Q: What does r²SCAN give for Zr<sub>3</sub>TaC<sub>4</sub> (space group #221)?
A: The energy released on reaction with solid Cu is 0.00 eV per Cu atom and the first-step copper uptake by weight of starting material is 0.0 %.

Task: estimate the r²SCAN result for Sc<sub>5</sub>MoN<sub>6</sub> (space group #12).
Answer: energy released on reaction with solid Cu 0.00 eV per Cu atom and first-step copper uptake by weight of starting material 0.0 %

Task: estimate the r²SCAN result for Ti<sub>8</sub>ON<sub>3</sub> (space group #71) (remark: the crystal is unstable).
Answer: energy released on reaction with solid Cu 0.21 eV per Cu atom

Q: What does r²SCAN give for Sc<sub>2</sub>Ti<sub>4</sub>O<sub>9</sub> (space group #165)?
A: The energy released on reaction with solid Cu is 0.00 eV per Cu atom and the first-step copper uptake by weight of starting material is 0.0 %.